DFT results

[r²SCAN] orthorhombic YFeAl₃ [Pnma, No. 62]: mean spins with what they induce (Fe) = 1.84 μB
[r²SCAN] tetragonal HfCuGe₂ [P4/nmm, No. 129]: shear modulus = 77.3 GPa, Young's modulus = 194 GPa, Poisson ratio = 0.25, density = 9.96 g/cm³, hydrostatic bulk modulus = 131 GPa, universal anisotropy index = 0.32
[r²SCAN+rVV10] cubic Sr₁₂Bi₄PN₃ [Im-3m, No. 229]: field gradient Vzz (Bi) = -8.75 ×10²¹ V/m², field gradient's asymmetry (Bi) = 0.00, quadrupole coupling size (Bi) = 89.3 MHz, highest NQR line (Bi) = 14.9 MHz, field gradient Vzz (P) = 0.00 ×10²¹ V/m², field gradient Vzz (N) = -1.76 ×10²¹ V/m²
[r²SCAN+rVV10] Na2PtI6 [R-3]: energy above hull = 7 meV/atom, cohesive energy = 2.64 eV/atom, density = 5.31 g/cm³, formation energy with spin-orbit coupling = -0.724 eV/atom
[r²SCAN+rVV10] monoclinic (ClO₂)RuF₆ [P2/c, No. 13]: Curie Weiss temperature = -14 K
[r²SCAN] orthorhombic CaY₂Ag₃In₃ [Amm2, No. 38]: plasma frequency = 3.60 eV, rms Fermi velocity = 4.84 ×10⁵ m/s, resistivity times mean free path = 19.8 ×10⁻¹⁶ Ω m², lowest plasma frequency = 2.64 eV, highest plasma frequency = 4.95 eV, resistivity times mean free path along best axis = 11.2 ×10⁻¹⁶ Ω m²
[r²SCAN] tetragonal CePaN₂Te [I4mm, No. 107]: electron density of states mass = 0.56 m_e, effective density of conduction states at 300 K = 1.1e+19 per cm³, distance to the next conduction band of its spin = 0.26 eV, distance to the conduction bottom of the other spin = 0.10 eV, hole mass = 33 m_e, hole density of states mass = 25 m_e
[r²SCAN] rhombohedral YRhPd₂Ga₄ [R-3m, No. 166]: unscreened plasma energy of free electrons = 4.68 eV, least unscreened plasma energy over polarisations = 2.97 eV, lowest plasmon = 14.83 eV, plasmonic quality −ε1/ε2 at 633 nm = 0.24, sunlight absorbed by an opaque piece = 41 %, daylight through a 10 nm film = 33 %